Computed values

formula, symmetry, system, theory, remark, result
B3 aluminum arsenide, -, W_i center, r²SCAN, -, distance between W and its nearest neighbor Al in the +3 charge state 2.66 Å; distance between W and its nearest neighbor Al in the +2 charge state 2.56 Å; distance between W and its nearest neighbor Al in the +1 charge state 2.53 Å; distance between W and its nearest neighbor Al in the 0 charge state 2.52 Å
unsupported (110) nanosheet comprising 6 cationic layers of t-HfO2 (P42/nmc), -, "3.6 × 3.6 × 5.2 Å cell setting, 1×2 lateral supercell, adsorbate-free, no symmetry breaking allowed", one-shot HSE06 on r2SCAN+rVV10 orbitals and geometries, not checked against measurements; keeps its phase only while its symmetry is held, surface formation energy (mean of both faces) 1.8 J/m^2; energy difference E − E_m (m: bulk monoclinic P21/c phase) 632.4 meV per cation
adsorbate-free IrO2(110), -, "etch step HF(g) → F (on 1 Ir) + H (on 1 O) (HF splitting its H-F bond, starting over Ir and O), 1.20 nm^2 surface supercell", r2SCAN+rVV10, not checked against measurements, energy of the product relative to the separated reactants -2.40 eV
L10 TiGa, P4/mmm, -, r²SCAN, not checked against measurements, Fermi surface area (both spin channels included) 31.1 Å⁻²; ⟨v_F⟩ 5.14 ×10⁵ m/s; Fermi-level DOS per atom 0.608 states/(eV atom)
interstitial H in amorphous Ga-Zn oxide (Ga:Zn = 1:1), -, mean over samples, HISS + transition-state theory with r2SCAN prefactors, "a learned potential made the glass; the activation energy is too high, to judge by measurements", "log10 D (cm²/s) at 100 °C, E_F at the CBM, with trapping in charge state -1 -24.8; log10 D (cm²/s) at 200 °C, E_F at the CBM, with trapping in charge state -1 -19.7; log10 D (cm²/s) at 300 °C, E_F at the CBM, with trapping in charge state -1 -16.4; log10 D (cm²/s) at 400 °C, E_F at the CBM, with trapping in charge state -1 -14.1"
H3O⁺-assisted hydrolysis of Ga(OH)2(H2O)–PH2 (a cluster mimicking GaP) at the Ga–P bond in water, -, hydrolysis in 1 M etchant with 2 extra explicit solvent waters, PBE0-D3(BJ)/SMD//B3LYP-D4, this method missed its lab check; a structure keeps a stray imaginary mode; includes the metal's uptake of water; the metal may hold too few waters, "Gibbs free energy of the intermediate (bond intact, no new ligand other than water on the metal) relative to the separated reactants at 25 °C -12.2 kJ/mol"
"Pt(111), with a quarter layer of O in fcc hollows (2×2)", -, "etch step *Pt + *OH + HF(g) → *Pt-F + H2O(g) (HF turning OH into H2O; once the site has reacted with 1 HF), 1.07 nm² cell", transition-state theory on RPBE//r2SCAN+rVV10, not checked against measurements; a lower path may exist; its electronic state is in doubt; the products lie above the transition state, log10 of the reaction rate per free site (s⁻¹) from the gas at 1 Torr and 600 °C 2.8
gaseous Mo(OiPr)4, -, -, r2SCAN-D4//PBE0-D3(BJ), a ground state's spin is unsure, "singlet–triplet splitting, E_S − E_T 13.2 kJ/mol"
slab of Si(100)-(2×1) with each dimer atom capped by one H and 1.7 caps per nm² subsequently exchanged for Br, -, "recoil ejection of Br from the surface, bromine at the very top of the slab, attached through 1 Br–Si bond, recoiling perpendicularly outward, 0 K, 1.18 nm² cell", PBEsol on r2SCAN geometries, the same calculation in r2SCAN missed its lab check on differences between elements' cohesive energies, unrelaxed removal energy of neutral Br (all atoms fixed) 3.86 eV
gaseous Ta(OH)2, -, name: dihydroxotantalum, binary-encounter-Bethe (BEB) theory on Hartree-Fock orbitals with an ωB97M-V threshold, not checked against measurements; Hartree-Fock's electronic state may differ from DFT's; a ground state's spin is unsure, total electron-impact ionization cross section at 8 eV 0.129 Å²; total electron-impact ionization cross section at 10 eV 0.886 Å²; total electron-impact ionization cross section at 12 eV 1.61 Å²; total electron-impact ionization cross section at 15 eV 2.64 Å²; total electron-impact ionization cross section at 20 eV 4.45 Å²; total electron-impact ionization cross section at 30 eV 6.81 Å²
gas-phase DEA pathway from GeH3(CF3) to the fragment anion CF3⁻ and its neutral counterpart GeH3, -, -, PBE0-D3(BJ)//ωB97X-D3(BJ), not checked against measurements, thermochemical threshold at 0 K 1.61 eV
Al termination of θ-CuAl2(001) at an adsorbate coverage of one Cl atom per simulation cell, -, simulation cell covering 144 Å² of surface, LAK + Boltzmann transport, the same calculation in r2SCAN missed its lab check on pure metals, "diffuse scattering fraction 1 - p (0 for specular scattering) 0.263; thickness-normalized surface resistivity contribution, Δρ·t per surface, thick film 5.32 μΩ cm nm; defect cross-section for diffuse scattering 12.0 Å²; Δ(ρt)/n_d with n_d in nm⁻² (clean surface as reference) 2.44 μΩ cm nm"
silicon dangling bond with two O back-bonds and one Si back-bond near the SiO2/Si(001) interface (model no. 2), -, "0.9 Å into the amorphous SiO2 from interface 1, total charge +1, reaction: Si-H + H on an anion → bare Si + H2", r²SCAN, one path at one site in one model; the bonds that change differ from those named; the reactants have a lower arrangement; only H's modes are counted; the same calculation in HSE06 missed its lab check, "zero-point energy of the transition state minus that of the reactant state, with hydrogen -0.132 eV; ΔZPE of the forward barrier for D -0.093 eV; zero-point energy correction to the reverse barrier for hydrogen 0.073 eV; zero-point shift of the backward barrier, ²H 0.052 eV; reaction-energy shift from zero-point motion for ¹H -0.205 eV; change in reaction energy due to zero-point energy, deuterated -0.145 eV"
amorphous WO3 with 4.1 OH per nm² (a model of tungsten's native oxide), -, "reaction [C4H12NSi]H* + Hf(NMe2)4 → [C4H12NSi]Hf(NMe2)3* + HNMe2 (Hf(NMe2)4 = tetrakis(dimethylamido)hafnium) at a full inhibitor layer of bis(dimethylamino)dimethylsilane (bound by SiMe2(NMe2)2 + 2 H* → SiC4H13N* + C2H7N; 2.0 per nm²), 1.46 nm² cell, gas at 10 Pa", transition-state theory on HSE06-D3(BJ)//r2SCAN+rVV10, "not checked against measurements; a structure isn't fully relaxed; from a constrained structure, not a true saddle; one patch of a glass that a learned potential made; the reference layer relaxed to a lower form; with estimated vibrations", "Arrhenius activation energy of the reaction from the adsorbed state at 250 °C 1.71 eV; lg(k/s⁻¹) for the reaction starting from the adsorbed state, 250 °C -6.9"
zinc-blende InP, F-43m, "Si migration by the vacancy mechanism, path: the lowest for long-range travel, on In's site, paired with a vacancy of In, charge -2", HSE06, the same calculation in r2SCAN missed its lab check, "ΔV_m (> 0 if the migration barrier rises under compression) -4.2 Å3; rate of change of the diffusion barrier with equibiaxial tensile strain in the (001) plane, lowest value over orientations -48 meV/%; strain derivative of the migration barrier for biaxial strain in the (001) plane (tensile positive), maximum over orientations 147 meV/%; lower limit over orientations of the slope of hopping barrier versus tensile strain, uniaxial loading along [110] -24 meV/%; maximum strain derivative of the migration barrier over orientations, uniaxial stress along [110] (tensile strain positive) 74 meV/%"
the gas-phase reaction SiCl3N(C(CH3)(NCH(CH3)2))(CH(CH3)2) → CH3CH(CH3)NC(CH3)NC(CH3)CH3 + SiHCl3, -, -, r2SCAN-D4//PBE0-D3(BJ), the same calculation in ωB97M-V missed its lab check on main-group barriers, enthalpy barrier at 298 K for one step 196.5 kJ/mol